When MgGeO3 in P21/m is calculated with mTASK (remark: doubtful), the direction-averaged hole mass mh (harmonic mean) is 2.766 m_0. We ran r²SCAN+rVV10 on a 2D sheet of Bi2MgTe4 in R-3m, no. 166 (1 layer) and found that its direction-averaged hole mass mh (harmonic mean) is 0.444 m_0.